Computed values

Formula	Space group	Method	Calculated density [g/cm^3]	Average nearest-neighbor distance [Å]	Lattice constant a [Å]	Average distance between Pd and its 12 nearest neighbours [Å]	Average distance between Cu and its 12 nearest neighbours [Å]
CuPd3	Pm-3m	GGA-PBE	10.91	2.741	3.877	2.741	2.741